{"formula": "Sb3AsTe3", "sg": "R3m", "xc": "r2SCAN+rVV10", "B0 [GPa]": 39}
{"formula": "ScTaC2", "sg": "R-3m", "xc": "r2SCAN+rVV10", "B0 [GPa]": 248}